Computed values

Crystal  Symmetry  Case  Functional  Remark  Result
magnesium orthovanadate  Cmce  neutral oxygen monovacancy  r2SCAN+rVV10  -  change of the net moment by a vacancy 0.00 μB
Zr19C16As4  R-3m  -  r2SCAN meta-GGA  -  density 6.65 g/cm³; energy above competing phases 51 meV/atom; cohesive energy 7.18 eV/atom; states at Fermi level 0.20 per eV per atom
LuCuO2  P63/mmc  -  HSE06 hybrid DFT  -  calculated band gap 3.91 eV
BaCdO2  P3221  interstitial oxygen  r2SCAN meta-GGA  -  binding energy of one added O atom -0.24 eV; volume that one added O atom takes up 1.7 Å³; change of the cell's net moment with one O atom added 0.00 μB
CaLaNiTaO6  P21  (102) surface, against: GaAs  r2SCAN+U  about 1.3 eV more on a face of like energy  semilocal ionisation energy 5.29 eV; semilocal electron affinity 1.13 eV
W4ReB2P  I4/mcm  -  r2SCAN meta-GGA  -  volume 12.3 Å³ per atom
InSb3O6  P-1  -  HSE06 hybrid DFT  -  calculated least direct gap 3.41 eV; density 4.75 g/cm³
Ca20Si8O33(CO3)3  P1  interstitial oxygen  r2SCAN meta-GGA  -  binding energy of one added O atom 0.49 eV; volume that one added O atom takes up -5.2 Å³; change of the cell's net moment with one O atom added 0.00 μB
Ag2HgSiSeS3  Cm  -  r2SCAN meta-GGA  -  calculated band gap 0.69 eV
zinc orthotellurate  R-3  -  HSE06 hybrid DFT  -  calculated band gap 3.37 eV
CsRh4Pd6Zn4As4  P4/mmm  -  r2SCAN+rVV10  -  energy of formation -0.56 eV per atom
La2Pt2O7  Fd-3m  (211) surface plane  DFT (PBEsol)  -  work function 4.66 eV
ScHf2Ti6N11  P-1  helium interstitial  r2SCAN meta-GGA  -  binding energy of one added He atom -0.92 eV; volume that one added He atom takes up 2.2 Å³; change of the cell's net moment with one He atom added 0.00 μB
Ba6Ge2O  P21/c  -  r2SCAN meta-GGA  -  volume 37.9 Å³ per atom
Y3NpGe3  R3c  -  r2SCAN meta-GGA  -  density 6.83 g/cm³; cohesive energy 4.96 eV/atom; states at Fermi level 0.084 per eV per atom
Ti2CuGa5  P4/mmm  (112) surface  r2SCAN meta-GGA  on (112), next to Cu, Ga and Ti  energy of H2's fragments side by side in r2SCAN -0.44 eV
Mo8TcSb  Cmcm  NM calculation  r2SCAN+rVV10  -  density 9.93 g/cm³; cohesive energy 5.75 eV/atom; states at Fermi level 0.477 per eV per atom
Ba2SrO2(O2)  P4/nmm  -  r2SCAN meta-GGA  -  bulk modulus 77 GPa
LaDyAl2O6  Pmn21  -  SCAN  -  energy of formation -3.65 eV per atom
Al32O45  R32  -  r2SCAN meta-GGA  -  volume 8.8 Å³ per atom
Li17Zr9N17  R3m  -  r2SCAN meta-GGA  -  density 4.30 g/cm³; energy above competing phases 45 meV/atom; cohesive energy 4.97 eV/atom
RaCu2TiS4  Ama2  (010) surface plane  HSE06, as a correction to r2SCAN+rVV10  -  ionisation energy by HSE06 4.68 eV; electron affinity by HSE06 at the most stable face 2.23 eV
Zn2InCl5  Fd-3m  (111) surface plane  r2SCAN+rVV10  may be polar  surface energy 0.30 J/m²
Bi4Ti12N9  C2/m  -  r2SCAN meta-GGA  -  volume 15.2 Å³ per atom